| crystal | symmetry | system | functional | remark | limiting band-offset barrier for carriers from GaN at the most stable face (HSE06) [eV] |
|---|---|---|---|---|---|
| (100)-oriented SrAlTaO5 surface | C2/c | against: GaN | band alignment (HSE06, as a correction to r2SCAN) | - | 1.08 |
| (102)-oriented Hf2ZrO6 surface | P4_2/nmc | against: GaN | band alignment (HSE06, as a correction to r2SCAN) | about 0.5 eV less on a face of like energy | 1.23 |